DFT results

DD-r2SCANH gives BaBiAsO₆ (space group P312) a calculated smallest direct gap of 4.094 eV.